Computed values

Q: What does PBEsol on HSE06 geometries give for a vacancy on the C sublattice in 4H-SiC (P6₃mc) (4H polytype, charge +1, spin 1/2, on the quasi-cubic site of C, about Cs symmetry, nucleus: Si with 3 C at 1.86 to 1.91 Å, 3.04 Å from the atom with the most spin)?
A: The Voronoi spin population of the atom is 0.126 electrons.

Task: estimate the PBEsol on HSE06 geometries result for Mn incorporated on the Hf sublattice in monoclinic HfO₂ (P2₁/c) (charge -2, spin 5/2, about C1 symmetry, nucleus: Mn with 7 O at 2.09 to 2.44 Å, part of the defect and with the most spin).
Answer: Voronoi spin population of the atom 4.522 electrons

Q: What does HSE06 give for substitutional B complexed with an interstitial Co atom in Si (charge 0, spin 1, about C3v symmetry, nucleus: Si with 4 Si at 2.36 to 2.39 Å and 1 Co at 2.79 Å, 2.79 Å from the atom with the most spin, mean of 3 alike)?
A: The Voronoi spin population of the atom is -0.002 electrons, the atomic s spin population ρs (PAW sphere) is 0.002 electrons, the p-projected spin magnetization within the atom's PAW sphere is -0.004 electrons and the d-orbital spin population in the atom's PAW sphere is 0.002 electrons.

Task: estimate the r²SCAN on HSE06 geometries result for As incorporated on the Si sublattice complexed with a vacancy on the Si sublattice in quartz (SiO₂) (P3₂21) (charge 0, spin 1/2, about C1 symmetry, nucleus: Si with 4 O at 1.60 to 1.62 Å, 3.6 Å from the atom with the most spin).
Answer: Voronoi spin population of the atom 0.000 electrons

Task: estimate the HSE06 result for a vacancy on the Si sublattice in β-Si₃N₄ (charge -3, spin 1/2, about Cs symmetry, nucleus: Si with 4 N at 1.66 to 1.74 Å, 1.66 Å from the atom with the most spin).
Answer: Voronoi spin population of the atom 0.005 electrons, atomic s spin population ρs (PAW sphere) -0.003 electrons, p-projected spin magnetization within the atom's PAW sphere -0.005 electrons and d-orbital spin population in the atom's PAW sphere 0.008 electrons